* Ge(C3H2O4)(OH)4²⁻ (aq), trigonal bipyramidal, singlet, ligand bound by 1 carboxyl O; ligand, in any protonation state: malonate: ωB97M-V/SMD//B3LYP-D4 with no outer waters Ge–O(carboxyl) Wiberg bond index 0.32, lowest Wiberg index between germanium and a hydroxo ligand 0.65, maximum Ge–OH Wiberg bond index 0.75
* Ge(C2H3O2)(OH)5²⁻ (aq), octahedral, singlet, ligand bound by 1 carboxyl O; ligand, in any protonation state: acetate: ωB97M-V/SMD//B3LYP-D4 with no outer waters Ge–O(carboxyl) Wiberg bond index 0.30, lowest Wiberg index between germanium and a hydroxo ligand 0.58, maximum Ge–OH Wiberg bond index 0.59